Computed values

When ZrNiIn5 (space group P4/mmm) is calculated with DFT (r2SCAN), the volume-normalized absorption cross section of a small nanosphere in water (400–700 nm) is 12 μm²/μm³ and the volume-normalized absorption cross section of a small nanosphere in water (700–1350 nm) is 5.2 μm²/μm³.